DFT results

Calculations on hexagonal Li3Sb (space group P63/mmc) (+3.6% biaxial strain in the (0001) plane, other dimensions held) with LDA yield a ΔE vs. the undeformed cell of 13.76 meV/atom and a direction-averaged in-plane stress σip (positive for tension) of 3.080 GPa. With GGA-PBEsol, we obtain for Y2Si2O7 (space group Fd-3m) (-1% uniaxial strain along [110]) a ΔE vs. the undeformed cell of 1.159 meV/atom and a uniaxial stress σ (positive in tension) of -3.595 GPa. Calculations on Nb2Os3Sn2 (space group R3m) (-3% [0001] uniaxial strain, lateral dimensions fixed) with PET-OMat-S+D3(BJ) (machine-learned potential) yield a ΔE vs. the undeformed cell of 17.41 meV/atom and a uniaxial stress σ (positive in tension) of -11.12 GPa. With GGA-PBEsol, we obtain for GaO4Sb (space group C2/m) (shear strain of +0.75% between the [010] and [001] directions) a ΔE vs. the undeformed cell of 0.121 meV/atom and a shear stress τ of 0.328 GPa. With rVV10, we obtain for COSe (space group R3m) (+4.5% (10-10) biaxial strain, out-of-plane dimension fixed) a ΔE vs. the undeformed cell of 6.063 meV/atom and a direction-averaged in-plane stress σip (positive for tension) of 0.782 GPa. With r²SCAN, we obtain for As2La2Pd (space group P63/mmc) ((0001) biaxial strain, ε = +3%) a ΔE vs. the undeformed cell of 23.64 meV/atom and a direction-averaged in-plane stress σip (positive for tension) of 4.879 GPa. With GGA-PBEsol, we obtain for Ga7P4Sb3 (space group R3m) ((11-20) biaxial strain, ε = -0.75%) a ΔE vs. the undeformed cell of 1.341 meV/atom and a direction-averaged in-plane stress σip (positive for tension) of -1.096 GPa. With GGA-PBEsol, we obtain for Ag2MgSe4Sn (space group I-42m) ((110) biaxial strain, ε = +0.75%) a ΔE vs. the undeformed cell of 0.579 meV/atom and a direction-averaged in-plane stress σip (positive for tension) of 0.520 GPa. Calculations on BaPdS2 (space group Cmcm) (-3% biaxial strain in the (001) plane, other dimensions held) with SevenNet-0 (machine-learned potential) yield a ΔE vs. the undeformed cell of 14.44 meV/atom and a direction-averaged in-plane stress σip (positive for tension) of -3.240 GPa. Calculations on AgBiBr6Rb2 (space group Fm-3m) (uniaxially strained by +1% along [111]) with PET-OMat-S (machine-learned potential) yield a ΔE vs. the undeformed cell of 0.167 meV/atom and a uniaxial stress σ (positive in tension) of 0.152 GPa. Calculations on AgCu5Ni2 (space group C2/m) ((010) biaxial strain, ε = -1%) with r²SCAN (remark: doubtful) yield a ΔE vs. the undeformed cell of 2.012 meV/atom. Calculations on C4H10N2O4 (space group P212121) ((001) biaxial strain, ε = -0.5%) with MACE-MPA-0+D3(BJ) (machine-learned potential) yield a ΔE vs. the undeformed cell of 0.064 meV/atom and a direction-averaged in-plane stress σip (positive for tension) of -0.245 GPa. Calculations on 87R-CSi (space group R3m) (+2.4% (0001) biaxial strain, out-of-plane dimension fixed) with r2SCAN+D4 yield a ΔE vs. the undeformed cell of 22.31 meV/atom and a direction-averaged in-plane stress σip (positive for tension) of 13.76 GPa. Calculations on B4Co3Fe (space group Pm) (uniaxially strained by -1.5% along [010]) with PET-OMat-S (machine-learned potential) yield a ΔE vs. the undeformed cell of 1.569 meV/atom and a uniaxial stress σ (positive in tension) of -4.257 GPa. With non-SCC DFTB (tight binding), we obtain for keatite (O2Si) (uniaxially strained by -1.5% along [110]) a ΔE vs. the undeformed cell of 0.690 meV/atom and a uniaxial stress σ (positive in tension) of -0.999 GPa. With CHGNet 0.3.0 (machine-learned potential), we obtain for stannite CdCu2SnTe4 (uniaxially strained by +1% along [110]) a ΔE vs. the undeformed cell of 0.065 meV/atom and a uniaxial stress σ (positive in tension) of 0.094 GPa. Calculations on CGe4Si4Sn (space group Cm) ((100) biaxial strain, ε = +2.25%) with r²SCAN yield a ΔE vs. the undeformed cell of 11.67 meV/atom and a direction-averaged in-plane stress σip (positive for tension) of 4.044 GPa. Calculations on BiO2SbSe (space group Cmmm) ((001) biaxial strain, ε = -0.75%) with r²SCAN yield a ΔE vs. the undeformed cell of 1.327 meV/atom and a direction-averaged in-plane stress σip (positive for tension) of -1.429 GPa. With MACE-MPA-0 (machine-learned potential), we obtain for Ba3SrNb2O9 (space group P-3m1) (+1.2% uniaxial strain along [11-20]) a ΔE vs. the undeformed cell of 0.956 meV/atom and a uniaxial stress σ (positive in tension) of 1.548 GPa. With PET-OMAD-S (machine-learned potential), we obtain for La3AuN3 (space group P4/mmm) (+2.25% uniaxial strain along [100]) a ΔE vs. the undeformed cell of 3.287 meV/atom and a uniaxial stress σ (positive in tension) of 2.240 GPa. With SevenNet-l3i5 (machine-learned potential), we obtain for CuGaO6Si2 (space group R3) (+2% (0001) biaxial strain, out-of-plane dimension fixed) a ΔE vs. the undeformed cell of 10.94 meV/atom and a direction-averaged in-plane stress σip (positive for tension) of 9.275 GPa. With PET-OMat-S (machine-learned potential), we obtain for corundum-type O3V2 (shear strain of +3.38% between the [0001] and [11-20] directions) a ΔE vs. the undeformed cell of 2.984 meV/atom and a shear stress τ of 2.614 GPa. With MACE-MPA-0 (machine-learned potential), we obtain for Fe3MnSi4 (space group R3) ((0001) biaxial strain, ε = -1.6%) a ΔE vs. the undeformed cell of 6.651 meV/atom and a direction-averaged in-plane stress σip (positive for tension) of -6.223 GPa. Calculations on K5AgO2Se (space group P4/mmm) (+1% uniaxial strain along [001]) with GGA-PBEsol yield a ΔE vs. the undeformed cell of 0.429 meV/atom and a uniaxial stress σ (positive in tension) of 0.509 GPa. Calculations on Bi3Co2La9Ni (space group P-3m1) (+2.4% [1-100] uniaxial strain, lateral dimensions fixed) with PET-MAD-S 1.6 (machine-learned potential) yield a ΔE vs. the undeformed cell of 3.446 meV/atom and a uniaxial stress σ (positive in tension) of 1.480 GPa. With r²SCAN, we obtain for F3HLi4 (space group Pm-3m) (+1.5% [111] uniaxial strain, lateral dimensions fixed) a ΔE vs. the undeformed cell of 0.536 meV/atom and a uniaxial stress σ (positive in tension) of 2.290 GPa. Calculations on fct CoPt ((001) biaxial strain, ε = -0.75%) with r²SCAN (remark: doubtful) yield a ΔE vs. the undeformed cell of 1.953 meV/atom. With PET-OMat-S (machine-learned potential), we obtain for BiTe (space group Fm-3m) (+1.5% biaxial strain in the (001) plane, other dimensions held) a ΔE vs. the undeformed cell of 5.085 meV/atom and a direction-averaged in-plane stress σip (positive for tension) of 1.305 GPa. Calculations on O4TiZr (space group P21) (shear strain of +2.25% between the [010] and [001] directions) with GGA-PBEsol yield a ΔE vs. the undeformed cell of 1.386 meV/atom and a shear stress τ of 1.933 GPa. With GGA-PBEsol, we obtain for Pt5Cu2Al7 (space group Cmmm) (-2.4% biaxial strain in the (001) plane, other dimensions held) (remark: doubtful) a ΔE vs. the undeformed cell of 21.28 meV/atom. Calculations on In7Pb5 (space group Pmm2) ((001) biaxial strain, ε = +2.25%) with GGA-PBEsol (remark: doubtful) yield a ΔE vs. the undeformed cell of 3.044 meV/atom. With SevenNet-l3i5 (machine-learned potential), we obtain for Al2CoHf2Ir2Ni (space group P-4m2) (uniaxially strained by +2% along [100]) a ΔE vs. the undeformed cell of -1.663 meV/atom and a uniaxial stress σ (positive in tension) of -0.068 GPa.